{"compound": "trigonal Mo2S3Te", "space_group": "P3m1", "method": "LDA", "formation energy from the elements [eV per atom]": -0.84}
{"compound": "orthorhombic BC2P", "space_group": "Pmm2", "method": "revPBE", "formation energy from the elements [eV per atom]": 0.19}
{"compound": "NbWSe4", "system": "sheet", "method": "PBE", "formation energy from the elements [eV per atom]": -0.69}
{"compound": "hexagonal Mo2SeTe3", "space_group": "P-6m2", "system": "P3m1 ordering, 15% unlike pairs", "method": "LDA", "remark": "doubtful: it includes the strain energy of another functional's geometry", "formation energy from the elements [eV per atom]": -0.37}
{"compound": "LiScSTe", "space_group": "Pmm2", "method": "PBE", "formation energy from the elements [eV per atom]": -1.32}
{"compound": "monoclinic SnSiO4", "space_group": "C2", "method": "PBE", "formation energy from the elements [eV per atom]": -1.99}
{"compound": "tetragonal scandium aluminum gallium nitride Sc2AlGaN4", "space_group": "P4/mmm", "method": "PET-MAD-S 1.6 (machine-learned potential)", "formation energy from the elements [eV per atom]": -1.41}
{"compound": "half-Heusler HfNiSi", "method": "SevenNet-0 (machine-learned potential)", "formation energy from the elements [eV per atom]": -0.74}
{"compound": "orthorhombic tantalum bismuth oxide TaBiO4", "space_group": "Cmcm", "method": "PBEsol", "formation energy from the elements [eV per atom]": -2.35}
{"compound": "orthorhombic Ge2SSe", "space_group": "Amm2", "method": "rev-vdW-DF2", "formation energy from the elements [eV per atom]": -0.28}
{"compound": "tetragonal Ta2Nb2CN3", "space_group": "P4/mmm", "method": "revTPSS", "remark": "doubtful: it includes the strain energy of another functional's geometry", "formation energy from the elements [eV per atom]": -0.94}
{"compound": "Sn5C4Ge", "space_group": "R3m", "method": "rev-vdW-DF2", "formation energy from the elements [eV per atom]": 0.76}